PrScO₃ [No. 62] was studied in DFT (r2SCAN), where its volumetric mass density equals 5.91 g/cc and its ΔE vs. competing phases equals -60 meV per atom. When it is measured, the density is 5.965 g/cm³ (perovskite, from unit-cell volume). Tc₂RuSi₂ [No. 107] was studied in DFT (r2SCAN), where its net spin moment equals 0.00 Bohr magnetons per atom.